{"formula": "La3Rh4Ge4", "sg": "I4/mmm", "xc": "DFT (r2SCAN)", "density [g/cm³]": 8.20, "cohesive energy [eV/atom]": 5.39, "states at Fermi level [per eV per atom]": 0.519, "experiment": "La3Rh4Ge4 (U3Ni4Si4 type, Immm): density = 8.32 g/cm³"}
{"formula": "Ba5Si3", "sg": "I4/mcm", "xc": "r²SCAN+rVV10", "density [g/cm³]": 4.35, "energy above competing phases [meV/atom]": 28, "cohesive energy [eV/atom]": 3.67, "states at Fermi level [per eV per atom]": 0.40}
{"formula": "La3Ac", "sg": "Pm-3m", "xc": "DFT (PBE)", "density [g/cm³]": 6.87, "cohesive energy [eV/atom]": 4.08, "states at Fermi level [per eV per atom]": 2.12}
{"formula": "potassium fluorohafnate", "sg": "P-3m1", "xc": "DFT (r2SCAN)", "density [g/cm³]": 4.38, "energy above competing phases [meV/atom]": 25, "cohesive energy [eV/atom]": 5.17, "experiment": "K2HfF6 (C2/c): density = 4.76 g/cm³"}
{"formula": "ZrRhGa", "sg": "Pnma", "xc": "DFT (PBEsol)", "density [g/cm³]": 8.77, "states at Fermi level [per eV per atom]": 0.52}
{"formula": "cubic potassium silicofluoride", "xc": "DFT (r2SCAN)", "density [g/cm³]": 2.82, "energy above competing phases [meV/atom]": -73, "cohesive energy [eV/atom]": 4.71, "experiment": "density = 2.665 g/cm³ (hieratite, synthetic)"}
{"formula": "CaF2-type nickel disilicide", "xc": "DFT (PBE)", "density [g/cm³]": 4.72, "energy above competing phases [meV/atom]": -19, "cohesive energy [eV/atom]": 4.98, "states at Fermi level [per eV per atom]": 0.30, "experiment": "density = 4.93 g/cm³"}
{"formula": "Th2SbN2", "sg": "I4/mmm", "xc": "r²SCAN+rVV10", "density [g/cm³]": 9.07, "cohesive energy [eV/atom]": 6.83, "states at Fermi level [per eV per atom]": 0.18, "experiment": "density = 9.17 g/cm³ ((Na0.25Bi0.75)2O2Cl type, X-ray density)"}
{"formula": "VCrB4", "sg": "Immm", "xc": "DFT (r2SCAN)", "density [g/cm³]": 5.14, "energy above competing phases [meV/atom]": 18, "cohesive energy [eV/atom]": 6.03, "states at Fermi level [per eV per atom]": 0.40}
{"formula": "rock-salt yttrium(II) oxide", "xc": "DFT (r2SCAN)", "density [g/cm³]": 6.32, "energy above competing phases [meV/atom]": 233, "cohesive energy [eV/atom]": 6.47, "states at Fermi level [per eV per atom]": 0.39}
{"formula": "B2 LuPd", "xc": "DFT (r2SCAN)", "density [g/cm³]": 11.72, "cohesive energy [eV/atom]": 5.16, "states at Fermi level [per eV per atom]": 0.518}
{"formula": "Pt2PbBi2Sb", "sg": "Pm", "xc": "r²SCAN+rVV10", "density [g/cm³]": 12.36, "energy above competing phases [meV/atom]": 14, "cohesive energy [eV/atom]": 4.18, "states at Fermi level [per eV per atom]": 0.28}
{"formula": "β-zinc diphosphate", "sg": "C2/m", "xc": "DFT (r2SCAN)", "density [g/cm³]": 4.28, "energy above competing phases [meV/atom]": 7, "cohesive energy [eV/atom]": 4.87, "experiment": "Zn2P2O7 (α, C2/c): density = 4.13 g/cm³ (single crystal, X-ray density, X-ray diffraction)"}
{"formula": "tantalum oxide trifluoride", "sg": "Cmcm", "xc": "r²SCAN+rVV10", "density [g/cm³]": 6.60, "energy above competing phases [meV/atom]": -46, "cohesive energy [eV/atom]": 6.21}
{"formula": "TlPbCuO2", "sg": "P21/m", "xc": "r²SCAN+rVV10", "density [g/cm³]": 8.17, "cohesive energy [eV/atom]": 3.83}
{"formula": "Y3Ni2Rh2I", "sg": "P-6m2", "xc": "r²SCAN+rVV10", "density [g/cm³]": 6.81, "cohesive energy [eV/atom]": 5.23, "states at Fermi level [per eV per atom]": 0.694}